First-principles data

formula & symmetry & functional & remark & result \\
\hline
Ba6Br3NPt2 & C2/m & r²SCAN+rVV10 & - & plasma frequency 1.08 eV; rms Fermi velocity 1.86 ×10⁵ m/s; resistivity times mean free path 83.7 ×10⁻¹⁶ Ω m²; lowest plasma frequency 0.98 eV; highest plasma frequency 1.20 eV; resistivity times mean free path along best axis 68.5 ×10⁻¹⁶ Ω m² \\
CuInRh2Sc4 & R-3m & r²SCAN & - & volume 18.1 Å³/atom \\
Cr3O9Sr4 & P1 & HSE & - & calculated band gap 2.37 eV \\
Ca2N6NpY3 & C2/m & HSE & - & calculated least direct gap 2.06 eV \\
NbTa6 & R-3 & r²SCAN & - & bulk modulus 198 GPa \\
Ag5Au7 & C2/m & r²SCAN & - & unscreened plasma energy of free electrons 7.56 eV; least unscreened plasma energy over polarisations 7.43 eV; plasmonic quality −ε1/ε2 at 633 nm 6.2; sunlight absorbed by an opaque piece 17 %; daylight through a 10 nm film 64 %; width of hyperbolic range 0.00 eV \\
Ag2BaP4 & Fddd & r²SCAN & - & nearest neighbours (P–P) 2.16 Å; nearest neighbours (Ag–P) 2.55 Å; nearest neighbours (Ba–P) 3.26 Å \\
C3Ta4 & R3m & r²SCAN & metallic, and in good metals electrons carry most of the heat & electronic thermal conductivity by Wiedemann Franz at 300 K 11 W/(m K); bulk over shear modulus 1.72; longitudinal sound speed 6.02 km/s; transverse sound speed 3.45 km/s; mean sound speed 3.83 km/s; Debye temperature 494 K; minimum lattice thermal conductivity 1.3 W/(m K) \\